Formula & Symmetry & System & Method & κC/(κP + κC) at T = 300 K (phonon BTE, HSE06, mass substitution on one element) [%] & 4ph share of the total scattering rate of heat-carrying phonons at 300 K (HSE06 phonon BTE, mass substitution on one element) [%] & κL-weighted median phonon MFP at 300 K (HSE06 BTE, one element's atomic mass modified) [nm] & HSE06 phonon BTE thermal conductivity in the a direction at 300 K with a modified mass for one atomic species [W/(m K)] & Lattice thermal conductivity along the b axis at 300 K from the Boltzmann transport equation in HSE06 with the atomic mass of one element changed [W/(m K)] & κ_lat,c (300 K, BTE, HSE06, mass substitution on one element) [W/(m K)] \\
\hline
SrThV2O8 & I-4 & temperature: 300, mass of: Sr, mass: 232.0 & Boltzmann equation in the hybrid HSE06, with Sr's mass set to 232 & 9.69 & 4.0 & 29.2 & 3.50 & 3.50 & 2.74 \\
ZnP2N4 & I-4 & temperature: 300, mass of: Zn, mass: 24.3 & Boltzmann equation in the hybrid HSE06, with Zn's mass set to 24.3 & 0.00 & 3.0 & 205.6 & 49.26 & 49.26 & 71.24 \\
Rh2CdSe4 & Fd-3m & temperature: 300, grain: 50, mass of: Rh, mass: 192.2 & Boltzmann equation in the hybrid HSE06, with Rh's mass set to 192.2 & 1.21 & 6.2 & 187.4 & 14.95 & 14.95 & 14.95 \\
CuAu-ordered Ga0.5Al0.5N & P-4m2 & temperature: 300, grain: 20, mass of: Al, mass: 69.7 & Boltzmann equation in the hybrid HSE06, with Al's mass set to 69.7 & 0.02 & 5.7 & 238.1 & 235.20 & 235.20 & 221.25 \\
ZrHfHgSrO6 & Pc & temperature: 300, mass of: Hg, mass: 260.0 & Boltzmann equation in the hybrid HSE06, with Hg's mass set to 260 & 23.70 & 8.7 & 5.2 & 2.07 & 1.75 & 2.06 \\
Lu2O4 & C2/m & temperature: 300, mass of: Lu, mass: 88.9 & Boltzmann equation in the hybrid HSE06, with Lu's mass set to 88.9 & 0.84 & 2.8 & 57.5 & 22.51 & 21.43 & 17.95 \\
ordered ZnSe0.25S0.75 & P-43m & temperature: 300, mass of: Se, mass: 32.1 & Boltzmann equation in the hybrid HSE06, with Se's mass set to 32.1 & 1.04 & 18.5 & 302.8 & 30.17 & 30.17 & 30.17 \\
IrRhAg2S4 & P-3m1 & temperature: 300, mass of: Rh, mass: 27.0 & Boltzmann equation in the hybrid HSE06, with Rh's mass set to 27 & 0.31 & 19.4 & 73.6 & 29.83 & 29.83 & 16.20 \\
ordered Mg0.5Zn0.5S & I-42d & temperature: 300, mass of: Zn, mass: 24.3 & Boltzmann equation in the hybrid HSE06, with Zn's mass set to 24.3 & 1.50 & 12.5 & 91.4 & 31.43 & 31.43 & 32.48 \\
BiLaSrTe & P4/mmm & temperature: 300, mass of: Sr, mass: 137.0 & Boltzmann equation in the hybrid HSE06, with Sr's mass set to 137 & 0.83 & 16.6 & 32.5 & 8.22 & 8.22 & 8.22 \\
Be3V2O8 & P-4 & temperature: 300, mass of: Be, mass: 24.3 & Boltzmann equation in the hybrid HSE06, with Be's mass set to 24.3 & 1.73 & 5.6 & 53.4 & 15.18 & 15.18 & 15.81 \\
WBe4O7 & F-43m & temperature: 300, mass of: W, mass: 127.6 & Boltzmann equation in the hybrid HSE06, with W's mass set to 127.6 & 1.00 & 3.0 & 156.2 & 44.78 & 44.78 & 44.78 \\